| crystal | system | functional | remark | Hf 4f7/2 BE (vs. E_vac of the adsorbate-free surface, one-point calibration to experiment) [eV] |
|---|---|---|---|---|
| hydroxylated monoclinic HfO2(-111), with 2.3 terminal OH and 2.3 bridging OH per nm² | surface Hf atom (bonded to 6 O and H; 1.6 Å below the adsorbate-free surface's top heavy atom; one of 2 alike) beside intact adsorbed Si2H6, coverage 0.76 per nm² | PBEsol ΔSCF on r²SCAN+rVV10 geometries | its lab check passed, but had no case like this; its calibration, in a metal, may not carry over; less sure for a transition metal in a compound | 20.98 |
| α-cristobalite SiO2(101) with 4.9 single silanols per nm² | Hf atom (in C6H18HfN3; bonded to 3 N, and to 2 O of the surface) of the adsorbed product of the step O-H* + HfCp(NMe2)3 → O-Hf(NMe2)3* + CpH, coverage 0.61 per nm² | r²SCAN ΔSCF on r²SCAN+rVV10 geometries | its lab check passed, but had no case like this; its calibration, in a metal, may not carry over; the product may have lower forms; less sure for a transition metal in a compound | 21.03 |
| Si(100)-p(2×2) (clean, buckled dimers) | Hf atom (bonded to 4 Cl, and to 2 Si of the surface) of intact adsorbed HfCl4, coverage 0.85 per nm² | r²SCAN ΔSCF on r²SCAN+rVV10 geometries | its lab check passed, but had no case like this; its calibration, in a metal, may not carry over; at best metastable, as a reacted form is lower; less sure, as electrons probably drifted into a level that the hole pulls down; less sure for a transition metal in a compound | 22.21 |
| (0001) face of beta-Si3N4 bearing 6.0 NH2 and 6.0 NH species per square nanometre | Hf atom (in Cl2Hf; bonded to 2 Cl, and to 4 N of the surface) of the adsorbed product of the step N-H* + N-HfCl3* → (N)2HfCl2* + HCl (earlier: HfCl4 binds at N-H and loses Cl as HCl), coverage 0.67 per nm² | HSE06 ΔSCF on r²SCAN+rVV10 geometries | its lab check passed, but had no case like this; its calibration, in a metal, may not carry over; the product may have lower forms; less sure for a transition metal in a compound | 20.07 |